ScUO4 in R-3m; DFT-PBEsol; cell volume per atom: 12 Å³/atom